## CaY2Se3 [P-3m1]
isotropic Eliashberg theory in r2SCAN results
superconducting temperature by isotropic Eliashberg theory in r2SCAN, with any correction for spin-orbit coupling: 0.9 K

## hexagonal Al6 Co1 Si2 [P-62m, hexagonal]
isotropic Eliashberg theory in r2SCAN results
superconducting temperature by isotropic Eliashberg theory in r2SCAN, with any correction for spin-orbit coupling: 0.0 K

## orthorhombic B3 Co1 V1 [Cmcm, orthorhombic], spin-orbit: if heavy
isotropic Eliashberg theory in r2SCAN results
superconducting temperature by isotropic Eliashberg theory in r2SCAN, with any correction for spin-orbit coupling: 0.0 K

## GaAl3 [P63/mmc], spin-orbit: if heavy
isotropic Eliashberg theory in r2SCAN results
superconducting temperature by isotropic Eliashberg theory in r2SCAN, with any correction for spin-orbit coupling: 1.8 K

## tetragonal C2 Ti1 V1 [I41/amd, tetragonal], spin-orbit: if heavy
isotropic Eliashberg theory in r2SCAN results
superconducting temperature by isotropic Eliashberg theory in r2SCAN, with any correction for spin-orbit coupling: 4.2 K

## rhombohedral Al3 B4 [R-3m, rhombohedral], spin-orbit: if heavy
isotropic Eliashberg theory in r2SCAN results
superconducting temperature by isotropic Eliashberg theory in r2SCAN, with any correction for spin-orbit coupling: 2.5 K

## orthorhombic C12 Li1 Na1 [Immm, orthorhombic], spin-orbit: if heavy
isotropic Eliashberg theory in r2SCAN results
superconducting temperature by isotropic Eliashberg theory in r2SCAN, with any correction for spin-orbit coupling: 1.5 K

## monoclinic C3 Tc2 Zr2 [C2/m, monoclinic], spin-orbit: if heavy
isotropic Eliashberg theory in r2SCAN results
superconducting temperature by isotropic Eliashberg theory in r2SCAN, with any correction for spin-orbit coupling: 0.0 K